[HSEsol] Cd4MgS5 in I-4, #82: volume = 24 Å³/atom
[DFT (PBE)] Os3Ta in P63/mmc, #194: volume = 15 Å³/atom
[r2SCAN+rVV10] Br8PaY in I-4, #82: volume = 29 Å³/atom
[hybrid DFT (HSE06)] HgO3Ti in R-3c, #167: volume = 11 Å³/atom
[DFT (r2SCAN)] AgO3Sr2 in Immm, #71: volume = 16 Å³/atom
[r2SCAN+rVV10] Br6GdNa3 in R-3, #148: volume = 31 Å³/atom
[r2SCAN+U] F12NiV2 in R-3, #148: volume = 12 Å³/atom
[DFT (r2SCAN)] Eu2F2P in P-3m1, #164: volume = 20 Å³/atom
[DFT (PBE)] NaGdSe2 in R-3m: volume = 27 Å³/atom
[DFT (PBE)] half-Heusler BiHfIr: volume = 23 Å³/atom
[HSEsol] As2K2NaTl in Ibam, #72: volume = 29 Å³/atom
[r2SCAN+U] Ba2La2MnO12W2 in R-3m, #166: volume = 14 Å³/atom
[r2SCAN+D3] Ba4Zr4Te3Se9 in Pm: volume = 29 Å³/atom
[r2SCAN+U+rVV10] Mn2O12Si4Zr in P4/nbm, #125: volume = 11 Å³/atom
[DFT (r2SCAN)] Fe2Mn4Si3 in Amm2, #38: volume = 12 Å³/atom
[hybrid DFT (HSE06)] FeNa2O3 in C2, #5: volume = 11 Å³/atom
[DFT (r2SCAN)] KLi6O6Ta in R-3m, #166: volume = 10 Å³/atom
[DFT (r2SCAN)] B2Os3Th in P6/mmm, #191: volume = 14 Å³/atom
[DFT (r2SCAN)] PaPt2Y in Pmma, #51: volume = 22 Å³/atom
[r2SCAN+rVV10] PaTe4Tl3 in I-43m, #217: volume = 35 Å³/atom
[r2SCAN+rVV10] Cs4F6Sn in Cm, #8: volume = 24 Å³/atom
[DFT (r2SCAN)] NaNiSn in P4/nmm: volume = 22 Å³/atom
[DFT (r2SCAN)] BaGd2O8Th2 in R-3m, #166: volume = 16 Å³/atom
[r2SCAN+rVV10] CsPb2GaO6 in C2/m: volume = 19 Å³/atom